DFT results

Calculations on vacancy-mediated Au diffusion in cubic RhAl [Pm-3m] (substitutional on the Al site, paired with V_Al) with r²SCAN (remark: not checked against measurements; activation energies built on it missed their lab check) yield an E_m (3D) of 2.65 eV and an energy of the highest solute–vacancy exchange transition state above the lowest-energy solute–vacancy pair of 2.65 eV.
With r²SCAN, we obtain for Be migration by the interstitial mechanism in Ti2CN [I41/amd] (an ordered alloy) (remark: not checked against measurements) a migration energy along [100] of 1.78 eV, an E_m (3D) of 1.92 eV and a formation energy of the highest transition state for Be migration, referenced to bulk Be of 5.24 eV.
Calculations on interstitial Mo (Mo_i) diffusion in cubic HfC [Fm-3m] with optB86b-vdW on r2SCAN geometries (remark: not checked against measurements) yield an E_m (3D) of 0.69 eV and a formation energy of the highest transition state for Mo migration, referenced to bulk Mo of 10.53 eV.
With RPBE, we obtain for diffusion of the pair of substitutional Ta and a vacancy on Si sites along the Σ11 (113)[1-10] symmetric tilt grain boundary in fluorite NiSi2 (remark: not checked against measurements) a migration energy along [1-10] of 2.12 eV, a migration energy along [33-2] of 3.04 eV, a lowest-direction migration energy relative to bulk of 0.60 eV and a migration barrier in the easiest direction minus the bulk's, plus the segregation energy of -0.84 eV.
With PBEsol on r2SCAN geometries, we obtain for vacancy-mediated Be diffusion in cubic OsAl [Pm-3m] (substitutional on the Os site, paired with V_Os) (remark: not checked against measurements; an upper bound; activation energies built on it missed their lab check) an E_m (3D) of 2.93 eV and an energy of the highest solute–vacancy exchange transition state above the lowest-energy solute–vacancy pair of 2.48 eV.
With r²SCAN, we obtain for Ta-vacancy-assisted migration of Ta-site vanadium in body-centered cubic Ta (path: the lowest for long-range travel) a diffusion energy barrier of 1.02 eV.
With RPBE, we obtain for diffusion of the pair of substitutional Si and a vacancy on Al sites along the Σ3 (112)[1-10] symmetric tilt grain boundary in CsCl-type IrAl (remark: not checked against measurements) a migration energy along [1-10] of 1.84 eV, a migration energy along [11-1] of 2.47 eV, a lowest-direction migration energy relative to bulk of -0.48 eV and a migration barrier in the easiest direction minus the bulk's, plus the segregation energy of -0.39 eV.
With optB86b-vdW on r2SCAN geometries, we obtain for vacancy-mediated Ge diffusion in tetragonal Ru2Al3 [I4/mmm] (from substitutional Ge on the Ru sublattice plus an Ru vacancy, the most stable pair having Ge on an Al site) (remark: not checked against measurements; an upper bound; activation energies built on it missed their lab check) a migration barrier within the (001) plane of 3.26 eV, an upper-bound activation energy for migration in three dimensions of 5.92 eV and an energy of the highest solute–vacancy exchange transition state above the lowest-energy solute–vacancy pair of 2.21 eV.
Calculations on diffusion of the interstitial H along the (211) twin boundary in C11b MoSi2 with RPBE (remark: not checked against measurements) yield a migration energy along [1-20] of 0.42 eV, a migration energy along [21-5] of 0.42 eV, a lowest-direction migration energy relative to bulk of 0.06 eV and a migration barrier in the easiest direction minus the bulk's, plus the segregation energy of -0.63 eV.
Calculations on Zn migration by the vacancy mechanism in Ti2AlN [P63/mmc] (on Al's site, paired with a vacancy of Al) with RPBE on r2SCAN geometries (remark: not checked against measurements; activation energies built on it missed their lab check) yield a migration barrier within the (001) plane of 0.68 eV and an energy of the highest solute–vacancy exchange transition state above the lowest-energy solute–vacancy pair of 0.61 eV.
Calculations on vacancy-mediated Hf diffusion in orthorhombic ZrSi2 [Cmcm] (substitutional on the Zr site, bound to V_Zr, lattice parameters c < a < b) with r²SCAN (remark: not checked against measurements; activation energies built on it missed their lab check) yield a migration barrier within the (010) plane of 5.27 eV, an upper-bound activation energy for migration in three dimensions of 5.89 eV and an energy of the highest solute–vacancy exchange transition state above the lowest-energy solute–vacancy pair of 5.14 eV.
With PBEsol, we obtain for Ag-vacancy-assisted migration of Ag-site Ga in Ag (path: the lowest for long-range travel) a diffusion energy barrier of 0.60 eV.
With PBEsol, we obtain for diffusion of the pair of substitutional Ni and a vacancy on Al sites in bulk Al3Sc (remark: the same calculation in r2SCAN missed its lab check) an energy barrier for migration of 1.45 eV.
With optB86b-vdW on r2SCAN geometries, we obtain for Co migration by the interstitial mechanism in RuSi [Pm-3m] (remark: not checked against measurements) an E_m (3D) of 0.26 eV and a formation energy of the highest transition state for Co migration, referenced to bulk Co of 5.46 eV.